{"formula": "Y2OBr2", "sg": "C2/m", "xc": "LDA", "remark": "doubtful: it includes the strain energy of another functional's geometry", "E_form [eV/atom]": -2.56}